formula & space group & theory & result \\
\hline
Be₂AsI & No. 156 & r2SCAN+D3(BJ) & mean electron mass 0.40 m_e \\
MgFe₃Si₂O₈ & No. 12 & PBE+U & net moment 0.00 μB/atom \\
CuSnO₂ & No. 99 & PBE+D3(BJ) & density 5.779 g/cm³; mean distance to the nearest neighbour 2.028 Å; lattice constant a 3.836 Å; lattice constant c 4.183 Å; mean distance from the Cu site to its 4 nearest neighbours 1.951 Å \\
ScInGaN₃ & No. 156 & PBE & volume 11.5 Å³/atom \\